DFT results

formula, symmetry, theory, mh* along b [m0], mh* along c [m0], hole mass along the a-axis [m0]
Ba2YInSe5, "Cmc21, no. 36", r2SCAN+rVV10, 0.50, 2.2, 2.3